| crystal | symmetry | system | theory | remark | classical barrier to hole trapping by the defect in charge state +1, from configuration-coordinate curves [eV] | Marcus hole-capture barrier, q = +1 [eV] |
|---|---|---|---|---|---|---|
| monoclinic HfO2 | P21/c | vanadium (V, which isn't a vacancy) on Hf's site, net spin 1 μB at charge +2 and 0 μB at charge +1 | r²SCAN | the same atoms are lower as another defect; one charge would lose its carrier to a band; the host also self-traps holes; from an extrapolated curve; such barriers missed their lab check, and real ones can be far lower | 0.40 | 0.40 |